Computed values

Formula; Case; Functional; Remark; Result
As3≡Ga• dangling bond near the HfO₂/GaAs(110) interface; 1.0 Å into the GaAs from interface 2, the lower (110) face of GaAs against HfO2, total charge 0, reaction: Ga• + HCl → Ga-Cl + H; r²SCAN+rVV10; "one path at one site in one model; the released atom ends up bonded, not free; not checked against measurements"; "EIS relative to neutral DB + HCl(g) 0.70 eV; TS energy referenced to the separated reactants, neutral dangling bond and gas-phase HCl 0.87 eV; EFS − E(DB⁰) − E(HCl, gas) -0.36 eV"
a Si dangling bond (backed by three Si) near the interface of Al2O3 on Si(001); 0.5 Å into the Si from interface 2, the lower (001) face of Si against Al2O3, total charge 0, reaction: among the atoms of Si• + HCl, a step that breaks O-H; r²SCAN+rVV10; "one path at one site in one model; the start was held apart, and is no minimum; the start differs between HSE06 and r2SCAN; not checked against measurements"; EIS relative to neutral DB + HCl(g) -0.21 eV